DFT results

Q: What does r2SCAN+rVV10 with HSE06 band edges give for an In2Se3-up/lead iodide heterobilayer?
A: The ΔE$_c$ (top layer relative to the bottom layer) is -1.10 eV.

Q: What does r2SCAN+rVV10 with HSE06 band edges give for a CH/titanium nitride bromide heterobilayer (remark: unreliable, as it has next to no gap)?
A: The ΔE$_c$ (top layer relative to the bottom layer) is 3.69 eV.